defect of charge +2 consisting of holes self-trapped as a peroxide in amorphous InGaZnO4 obtained by cooling at 3 kelvin per picosecond, on atoms at most a few Å from an O site at the VB maximum, starting bond distances to Ga/Zn/Zn = 1.82/1.89/1.90 Å, EC − EF = 0, ref. perfect film | DD-PBE0 (remark: a learned potential made the glass; not checked against measurements, and a related check on crystals missed; one site in one model) | formation energy (charge +2) 4.25 eV
adsorbed MoO on tetragonal MoSi2(112) (Si termination, 12.1 O/nm² preadsorbed), 1.24 nm² surface supercell | optB88-vdW//rev-vdW-DF2 (remark: the same calculation in rev-vdW-DF2 missed its lab check on clean surfaces; the surface itself rearranges; the layer rearranges into a higher form than its reference, and a lower one may exist; an adsorbed atom has sunk below the surface; the layer has a lower arrangement that the search missed; may include a further rebuilding of the surface) | formation energy (against Mo(s), H2O(g) and H2(g)) 0.84 eV | change in adsorption energy from the clean surface (positive if weaker) 1.55 eV
O* on Mo(110) with 9.1 pre-adsorbed O* per nm², 1.75 nm² surface supercell | RPBE//rev-vdW-DF2 (remark: the same calculation in rev-vdW-DF2 missed its lab check on clean surfaces) | formation energy (against H2O(g) and H2(g)) -0.86 eV
nitrogen vacancy near the SiO2/GaN(1-100) interface, 1.8 Å into the GaN from interface 2, at a site bonded to 4 Ga, Fermi level at the VBM of GaN, against N2 molecules | r2SCAN (remark: one site in one model; the defect moves or rebonds away from this site; a charge may be bound only by the small cell; not checked against measurements) | formation energy (charge +2) 0.06 eV
Ir(Me-amd)(CO) adsorbed on Ir(111), Me-amd: N,N'-dimethylacetamidinate | optB88-vdW//rev-vdW-DF2 (remark: the same calculation in rev-vdW-DF2 missed its lab check) | formation energy (against Ir(s), CH4(g), NH3(g), H2O(g) and H2(g)) 4.52 eV
CH3NCNCH2 surface species on a CoSi2(111) slab with silicon termination | optB88-vdW//rev-vdW-DF2 (remark: the same calculation in rev-vdW-DF2 missed its lab check) | formation energy (against CH4(g), NH3(g) and H2(g)) 3.99 eV
Ru(hfac)2 adsorbed on Ru(0001), hfac: hexafluoroacetylacetonate | rev-vdW-DF2 (remark: this method missed its lab check) | formation energy (against Ru(s), H2O(g), CH4(g), HF(g) and H2(g)) 16.34 eV
Rh(211) with adsorbed AlCl2 | RPBE//rev-vdW-DF2 (remark: the same calculation in rev-vdW-DF2 missed its lab check; some starts fell apart, so it may be short-lived) | formation energy (against Al(s), HCl(g) and H2(g)) -3.78 eV
hydrogen interstitial (H_i) in a-In-Ga-Zn-O with In:Ga:Zn = 2:3:1, mean over sites, Fermi level at the conduction band minimum, against ½H2 | HISS (remark: a learned potential made the glass; not checked against measurements; some of its traps are shallow in r2SCAN, and may ionise in a larger cell) | formation energy (charge -1) 0.25 eV
Ta(NH2)Br2 adsorbed on N-terminated ε-TaN(10-11) | optB88-vdW//rev-vdW-DF2 (remark: the same calculation in rev-vdW-DF2 missed its lab check) | formation energy (against Ta(s), HBr(g), NH3(g) and H2(g)) -5.61 eV
N vacancy near the interface of SiO2 on Si3N4, 0.7 Å into a-Si3N4 from interface 1, 3 Si neighbors, EF = E_VBM(a-Si3N4), N2 molecule reference | HSE06 (remark: one site in one model; not checked against measurements) | formation energy (charge 0) 4.65 eV | formation energy (charge -1) 7.43 eV
interstitial H near the interface of SiO2 on Si(110), 0.0 Å into the Si from interface 2, bonded to 1 O at charge +1, bonded to 1 Si at charge -1, Fermi level at the VBM of Si, against H2 molecules | HSE06 (remark: one site in one model; a charge may be bound only by the small cell; not checked against measurements) | formation energy (charge 0) 1.54 eV